Simulation summary

At the r2SCAN level, AuBi (Cmcm) shows a maximum ρλ over the transport axes of 11.9 ×10⁻¹⁶ Ω m².
At the r2SCAN level, Mg₂ZrNbN₄ (P2/m) shows a maximum ρλ over the transport axes of 29.6 ×10⁻¹⁶ Ω m².
According to r2SCAN, TaPd₂Cu (Pmmn) has a maximum ρλ over the transport axes of 20.5 ×10⁻¹⁶ Ω m².
At the r2SCAN level, BaLaAg2 (P4/mmm) shows a maximum ρλ over the transport axes of 14.9 ×10⁻¹⁶ Ω m².
At the r2SCAN level, TmRe₂ (P6₃/mmc) shows a maximum ρλ over the transport axes of 14.3 ×10⁻¹⁶ Ω m².
According to r2SCAN, LaPtGa₂ (Cmcm) has a maximum ρλ over the transport axes of 26.3 ×10⁻¹⁶ Ω m².
According to r2SCAN, CrRuIr4 (C2/m) has a maximum ρλ over the transport axes of 10.3 ×10⁻¹⁶ Ω m².
According to r2SCAN, La2Pd8Sb (Amm2) has a maximum ρλ over the transport axes of 42.5 ×10⁻¹⁶ Ω m².
According to r2SCAN, La₂MgGaS₅ (Cmc2₁) has a maximum ρλ over the transport axes of 647 ×10⁻¹⁶ Ω m².
At the r2SCAN level, NiRh₄Ga₃ (Pmmm) shows a maximum ρλ over the transport axes of 32.1 ×10⁻¹⁶ Ω m² and a degree of transport spin polarisation of 45 %.
According to r2SCAN, Mg₂Co₃Ga (P6₃/mmc) has a maximum ρλ over the transport axes of 31.0 ×10⁻¹⁶ Ω m² and a degree of transport spin polarisation of 48 %.
According to r2SCAN, Gd₂Fe₂I (P6₃/mmc) has a maximum ρλ over the transport axes of 106 ×10⁻¹⁶ Ω m² and a degree of transport spin polarisation of -39 %.